Compound	Space group	System	Theory	Remark	Result
monoclinic Sn2Ge2SeTe3	Pm	ultrathin sheet, 2 layers	HSE06@PBE	doubtful: the step to a band edge, which was taken from another method's bands, may not hold here	conduction band minimum below the vacuum level 3.5 eV
monoclinic GeSi2N4	P21/m	vanadium on the silicon site (site 1 of 2), 1 in 8	DFT (PBE)	doubtful: it includes the strain energy of another functional's geometry	ΔE_sub 1.4 eV